Within r²SCAN, BeF5Na3 (space group I4/mcm, No. 140) (remark: without LO-TO splitting) is found to have a highest zone-center phonon frequency of 891 cm⁻¹.
B8MnTi3 (space group P6/mmm, No. 191) was studied in r²SCAN, quasi-harmonic to first order, where its mean linear thermal expansion at 300 K by r2SCAN equals 5.8 10⁻⁶/K, its mean linear thermal expansion from 300 to 1000 K by r2SCAN equals 7.9 10⁻⁶/K, its mean Grüneisen parameter at 300 K by r2SCAN equals 1.37 and its thermal pressure coefficient at 300 K by r2SCAN equals 4.07 MPa/K.
Within r²SCAN, HfLu3Pt4Sn4 (space group I-42m, No. 121) is found to have a net magnetic moment of 0.00 μB per atom.
Within r²SCAN, RbSn2P2 (space group R-3m) is found to have a net magnetic moment of 0.00 μB per atom.